| compound | system | functional | remark | result |
|---|---|---|---|---|
| an O dangling bond (backed by two Al) near the interface of amorphous Al2O3 on monolayer MoS2 | 2.1 Å into the amorphous Al2O3 from interface 2, total charge 0, reaction: O-H → bare O + H on a nearby anion | RPBE | one path at one site in one model; not checked against measurements | forward activation energy 1.39 eV; reverse barrier 0.54 eV; reaction energy (negative = exothermic) 0.85 eV |
| intermediate in the aqueous oxidation of the Si-Si bond of SiH(OSiH3)2-SiH3 (a cluster model of silicon's native oxide) by H2O2 with F⁻ | 3 further explicit waters, etchant at 1 mol/L, its parts already together, multistep oxidation; at this point: adduct | B3LYP-D4/C-PCM | - | silicon–silicon separation along the bond to the leaving group 2.359 angstrom |